Calculations on the (010) Ti2HfGe surface (Cmcm, No. 63) with the study of adsorption in HSE06+D4 (starting from r²SCAN's structures) yield an adsorption energy of hydrogen from HSE06 with the D4 dispersion correction of -0.65 eV.
Calculations on the (001) WTiP2 surface (Imm2, No. 44) with the study of adsorption in HSE06+D4 (starting from r²SCAN's structures) yield an adsorption energy of hydrogen from HSE06 with the D4 dispersion correction of -1.30 eV.
Calculations on the (201) SnCu2Lu2 surface (P4/mbm, No. 127) with the study of adsorption in HSE06+D4 (starting from r²SCAN's structures) yield an adsorption energy of hydrogen from HSE06 with the D4 dispersion correction of -0.92 eV, an adsorption energy of nitrogen from HSE06 with the D4 dispersion correction of -1.58 eV and a difference in adsorption energies ΔE_ads(H) − ΔE_ads(N) from D4-corrected HSE06 of 0.65 eV.
With the study of adsorption in HSE06+D4 (starting from r²SCAN's structures), we obtain for the (10-10) surface of Th5Pb3Ge (P63/mcm) an adsorption energy of hydrogen from HSE06 with the D4 dispersion correction of -0.90 eV, an adsorption energy of sulfur from HSE06 with the D4 dispersion correction of -3.25 eV and a difference in adsorption energies ΔE_ads(H) − ΔE_ads(S) from D4-corrected HSE06 of 2.35 eV.